Computed values

Crystal; Space group; Case; Theory; Result
VHfS4; P-3m1; -; PW91; magnetic moment 0.17 μB per atom
Sb2CO; P-6m2; external pressure of 15 GPa; LAK; "density of states within about 0.2 eV of the Fermi level 0.308 states/eV per atom; mean Fermi velocity 6.362 10⁵ m/s"
NbInO2S2; P2_1; -; GGA-PBE; calculated smallest direct gap 1.785 eV
NiPt2Ge2; Amm2; -0.5% axial strain in the [100] direction; MACE-MPA-0 (machine-learned potential); volume 15.4 Å³ per atom